Simulation summary

We ran PBE on ZrMo₂N₃ [P6₃22] and found that its calculated band gap is 0.00 eV.
When Zn₃STe₂ [C222] (-1.2% biaxial strain in the (001) plane) is calculated with HSE06@PBE, the calculated band gap is 2.00 eV.
We ran PBEsol on RbKTa₂O₆ [Amm2] and found that its calculated band gap is 2.04 eV.
When NbVO₅ [Cm] (-2.4% biaxial strain in the (001) plane) is calculated with HSE06+D3(BJ)-ATM, the calculated band gap is 3.41 eV.
We ran HSE06@PBE on KLaZr₂O₆ [I4̄2m] (at 4.5 GPa) and found that its calculated band gap is 5.96 eV.
We ran HSE06@PBE on ordered Mg₀.₅Zn₀.₅Cl₂ [C2/m] (+1.6% biaxial strain in the (100) plane, other dimensions held) and found that its calculated band gap is 5.72 eV.
We ran PW91 on In6WO12 [R-3] and found that its calculated band gap is 1.94 eV.
We ran PW91 on an ultrathin sheet of Hf₆S₁₀TeSe (+2% biaxial strain in its plane) and found that its calculated band gap is 1.01 eV.
We ran HSE06 on LaAgOS [P4/nmm] and found that its calculated band gap is 2.17 eV.
In the lab, Si3N4 (amorphous) at ambient pressure shows a band gap of 5.0 eV (stoichiometric). When beta-Si₃N₄ (at 10 GPa) is calculated with PBEsol, the calculated band gap is 4.29 eV.
When CuSiSb₂ [P4/mmm] is calculated with rSCAN, the calculated band gap is 0.00 eV.
When ordered MoSe₀.₅Te₁.₅ [P3m1] is calculated with PBE, the calculated band gap is 0.58 eV.